{"formula": "Sc-doped antipolar orthorhombic Pbca HfO2 with 6.25% Sc on the cation sites and 1.56% charge-compensating O vacancies on the O sites", "case": "clamped to the polar phase's (001) plane at +2% biaxial strain, in its own lowest orientation, one quasi-random Hf30Sc2O63 cell", "xc": "PBEsol", "remark": "not checked against measurements", "total energy relative to the ferroelectric orthorhombic (Pca2_1) film [meV per formula unit]": -23.3}
{"formula": "polar orthorhombic (Pca21) Hf0.5Zr0.5O2 with Ba on 3.12% of the cation sites and compensating vacancies on 1.56% of the O sites", "case": "clamped to the polar phase's (111) plane at +1% biaxial strain, in its own lowest orientation, one quasi-random Zr16Hf15BaO63 cell", "xc": "LDA", "remark": "not checked against measurements", "total energy relative to the ferroelectric orthorhombic (Pca2_1) film [meV per formula unit]": 0.0}